DFT results

We ran derived from G0W0@HSE06 on In4SnO7 (No. 31) and found that its one-shot GW bandgap correction ΔE_g on top of HSE06 is 0.99 eV.
We ran derived from G0W0@HSE06 on Ca3AlN3 (No. 14) and found that its one-shot GW bandgap correction ΔE_g on top of HSE06 is 0.51 eV.
We ran derived from G0W0@HSE06 on Ba2TeF2 (No. 139) and found that its one-shot GW bandgap correction ΔE_g on top of HSE06 is 1.12 eV.
When BaLa2PtO5 (No. 127) is calculated with derived from G0W0@HSE06, the one-shot GW bandgap correction ΔE_g on top of HSE06 is 0.58 eV.
We ran derived from G0W0@HSE06 on Ga4GeO7 (No. 31) and found that its one-shot GW bandgap correction ΔE_g on top of HSE06 is 1.51 eV.
We ran derived from G0W0@HSE06 on In2GeTe (No. 122) and found that its one-shot GW bandgap correction ΔE_g on top of HSE06 is 0.08 eV.
We ran derived from G0W0@HSE06 on ZnInSbSe (R3m) and found that its one-shot GW bandgap correction ΔE_g on top of HSE06 is 0.15 eV.